At the ωB97M-V//ωB97X-D3(BJ) level, the gas-phase dissociation In(OH)(Me-amd)2⁺ → In(OH)(Me-amd)⁺ + Me-amd (Me-amd: N,N'-dimethylacetamidinato) (remark: not checked against measurements) shows a ΔE of dissociation at 0 K of 2.40 eV. According to ωB97M-V//ωB97X-D3(BJ), the gas-phase dissociation Ru(NMe2)⁺ → Ru + NMe2⁺ (rearranged) (remark: not checked against measurements; a ground state's spin is unsure; an atom's spin-orbit lowering may be too small) has a ΔE of dissociation at 0 K of 1.34 eV. According to ωB97M-V//ωB97X-D3(BJ), the gas-phase dissociation Mg(OH)(hfac)⁺ → Mg(hfac) + OH⁺ (hfac: hexafluoroacetylacetonato) (remark: not checked against measurements) has a ΔE of dissociation at 0 K of 8.04 eV. According to ωB97M-V//ωB97X-D3(BJ), the gas-phase dissociation Ge(NMe2)⁺ → Ge + NMe2⁺ (rearranged) (remark: not checked against measurements; an atom's spin-orbit lowering may be too small) has a ΔE of dissociation at 0 K of 2.49 eV. According to ωB97M-V//ωB97X-D3(BJ), the gas-phase dissociation LaH(tBu)2⁺ → La(tBu)2⁺ + H (remark: not checked against measurements) has a ΔE of dissociation at 0 K of 1.32 eV. According to ωB97M-V//ωB97X-D3(BJ), the breakup of free SiH₂(PH₃)⁻ (a cluster of weakly interacting fragments) into the SiH(PH₃)⁻ anion and neutral H (remark: not checked against measurements) has a ΔE of dissociation at 0 K of 2.78 eV. According to ωB97M-V//ωB97X-D3(BJ), the gas-phase dissociation ZrPh(OMe)3⁻ → ZrPh(OMe)2 + OCH3⁻ (remark: not checked against measurements; the ion is at best metastable) has a ΔE of dissociation at 0 K of 3.44 eV. At the ωB97M-V//ωB97X-D3(BJ) level, the H⁻ + Mg(NiPr₂) dissociation channel of isolated MgH(NiPr₂)⁻ (remark: not checked against measurements; the ion is at best metastable) shows a ΔE of dissociation at 0 K of 2.30 eV. According to ωB97M-V//ωB97X-D3(BJ), the gas-phase dissociation Sn(OH)(iPr-amd)⁻ → Sn(iPr-amd)⁻ + OH (iPr-amd: N,N'-diisopropylacetamidinato) (remark: not checked against measurements; the ion is at best metastable; a dipole-bound anion wouldn't show in this basis) has a ΔE of dissociation at 0 K of 3.75 eV. According to ωB97M-V//ωB97X-D3(BJ), the gas-phase dissociation CuCl(NH3)⁻ → Cu(NH3)⁻ (as loosely held pieces) + Cl (remark: not checked against measurements) has a ΔE of dissociation at 0 K of 4.41 eV. According to ωB97M-V//ωB97X-D3(BJ), the gas-phase dissociation Ti(C5Me5)H3⁺ (rearranged) → TiH3 + C5Me5⁺ (remark: not checked against measurements) has a ΔE of dissociation at 0 K of 3.57 eV. According to ωB97M-V//ωB97X-D3(BJ), the gas-phase dissociation TeH(hmds)⁻ → TeH + hmds⁻ (hmds: bis(trimethylsilyl)amido) (remark: not checked against measurements) has a ΔE of dissociation at 0 K of 0.66 eV.